Computed values

- Cd<sub>4</sub>SiS<sub>6</sub> (space group #9), electron carriers: HSE06 with spin–orbit coupling peak τ-scaled power factor σS²/τ at 300 K 1.9 ×10¹⁰ W/(m K² s), peak τ-scaled power factor σS²/τ at 600 K 5.2 ×10¹⁰ W/(m K² s), peak τ-scaled power factor σS²/τ at 900 K 9.6 ×10¹⁰ W/(m K² s)
- SbTeI (space group #12): HSE06 with spin–orbit coupling carrier concentration n = p in the undoped material at 600 K 2.6e+15 per cm³, carrier concentration n = p in the undoped material at 900 K 1.5e+17 per cm³
- Sr7Ru4O19 (space group C2/m): r²SCAN r.m.s. amplitude of vibration of oxygen parallel to the a axis at 298 K 0.099 angstrom, u<sub>rms</sub>(O) along b at 298 K 0.112 angstrom, rms displacement of O along c at 298 K 0.102 angstrom
- AgGaSeS (space group #9): r2SCAN with spin–orbit coupling thermoelectric power of the undoped crystal at 600 K -733 μV K⁻¹, thermoelectric power of the undoped crystal at 900 K -518 μV K⁻¹
- BiGaTe (space group #6), evaluated at temperature T = 600 K: r2SCAN+rVV10 median mean free path (MFP) of heat-conducting phonons 13 nm, κ-weighted median phonon speed 1.2 km/s, median relaxation time τ of the heat carriers 12 ps
- Bi2GeO5 (space group Cm): r²SCAN elastic stiffness C46 1.4 GPa
- Ba<sub>3</sub>Sc<sub>2</sub>O<sub>5</sub>S (space group #123), p-type transport: r2SCAN with spin–orbit coupling Seebeck coefficient S at T = 600 K and doping concentration 1e+18 cm⁻³ 687 μV K⁻¹, Seebeck coefficient S at T = 600 K and doping concentration 1e+19 cm⁻³ 489 μV K⁻¹, Seebeck coefficient S at T = 600 K and doping concentration 1e+20 cm⁻³ 296 μV K⁻¹, Seebeck coefficient S at T = 600 K and doping concentration 1e+21 cm⁻³ 128 μV K⁻¹
- Cu<sub>2</sub>InAlS<sub>4</sub> (space group #121): r²SCAN rms vibrational amplitude of copper along a single axis at T = 298 K 0.126 angstrom, rms vibrational amplitude of indium along a single axis at T = 298 K 0.100 angstrom, rms vibrational amplitude of aluminum along a single axis at T = 298 K 0.090 angstrom, rms vibrational amplitude of sulfur along a single axis at T = 298 K 0.094 angstrom